Computed values

Si40C44H60 model of a-SiC:H at 42 at% H, reaction Si-C + H2 → Si-H + H-C of one molecule with one Si-C bond, one representative bond, d(Si–C) = 1.88 Å, attacked Si bound to 1 H + 3 C, leaving C to 2 H + 2 Si, angles to the bond at C = 108°, 111°, 112° / transition-state theory on r²SCAN+rVV10 (remark: not checked against measurements; the glass is a bond-switching model; other bonds change too; no tunnelling or back reaction) / log₁₀(k_0/s⁻¹) at 25 °C, with the zero-point term absorbed into the prefactor k_0 12.4 / lg k at 400 °C (rate constant k in s⁻¹, reactant molecule already beside the bond) -7.2 / log₁₀ k_eff (effective rate per bond in s⁻¹, equilibrium with 1 bar gas, 400 °C) -14.3 / log₁₀(k_0/s⁻¹) at 400 °C, with the zero-point term absorbed into the prefactor k_0 12.0 / lg k at 900 °C (rate constant k in s⁻¹, reactant molecule already beside the bond) 0.8 / log₁₀ k_eff (effective rate per bond in s⁻¹, equilibrium with 1 bar gas, 900 °C) -5.4
Si (silicon) (No. 227), decohesion at a (111) layer of aluminum atoms substituting for silicon, 1 Al per 4 primitive in-plane unit cells (planar density 1.95 × 10¹⁴ cm⁻²), electrically neutral cell, fracture plane between layers initially 2.36 Å apart / r2SCAN / unrelaxed E_sep (opening δ = 0.25 Å) 0.236 J m-2 / unrelaxed E_sep (opening δ = 0.45 Å) 0.609 J m-2 / unrelaxed E_sep (opening δ = 0.6 Å) 0.921 J m-2 / unrelaxed E_sep (opening δ = 0.65 Å) 1.026 J m-2 / unrelaxed E_sep (opening δ = 0.9 Å) 1.535 J m-2 / unrelaxed E_sep (opening δ = 1.4 Å) 2.374 J m-2
gas-phase reaction ZrCl4(OMe2) → ZrCl4 + Me2O / a collision-limit estimate on ωB97M-V//PBE0-D3(BJ) (remark: not checked against measurements) / log10 k_∞ (s⁻¹), upper bound, 200 °C 9.5 / log10 k_∞ (s⁻¹), upper bound, 300 °C 10.9 / log10 k_∞ (s⁻¹), upper bound, 400 °C 11.9
near-interface H interstitial in Al2O3/Si(001), 0.2 Å into the Si from interface 2, the lower (001) face of Si against Al2O3, bonded to 1 O at charge +1, bonded to 1 Si at charge -1 / HISS (remark: one site in one model; a metastable level in HSE06; not converged with the cell's size; its depth differs with its charge; the same calculation in HSE06 missed its lab check) / ε(+1/0) − E_VBM, Si 1.41 eV
the gas-phase abstraction MoF5 + H → MoF4 + HF / ωB97X-D3(BJ) / Mo–F interatomic distance for the bond that reacts in the first reactant 1.81 Å / Mayer bond order in reactant 1 of the Mo–F bond involved in the reaction 0.96 / Hirshfeld charge q_Mo in reactant 1 1.08 e
2H-MoTe2 (P63/mmc), H on Te's site, with the pure elements as reservoirs / r²SCAN+rVV10 with HSE06 band edges (remark: not checked against measurements) / defect formation energy at mid-gap 2.18 eV / most stable charge state with the Fermi level at midgap 0.00 e
β-phase Si3N4(0001) covered by 6.0 OH and 6.0 NH per nm², reaction Hacac → acac* + H* (by O-H scission, opening one of the surface's Si-N bonds; Hacac = acetylacetone (enol)), supercell area 1.50 nm², p_gas = 10 Pa / transition-state theory on HSE06-D3(BJ)//r²SCAN+rVV10 (remark: r2SCAN+rVV10 missed its lab check on sticking probabilities; the slab has a lower form; with estimated vibrations) / log10 of the rate constant from the adsorbed state in s⁻¹ at 250 °C -8.8
Co (cobalt) (No. 194), densely packed steps that alternate between A and B on the (0001) facet, unreconstructed monatomic steps, vicinal (01-18) surface, terrace width 8.5 Å, averaged over the two alternating steps / PBEsol (remark: such dipoles came out smaller than the few measured ones) / dipole moment per step-edge period μ_step (positive for a work function decrease) 0.193 D